DFT results

1. orthorhombic CPN3 in Cmcm: r2SCAN+rVV10 enthalpy of formation 0.01 eV atom⁻¹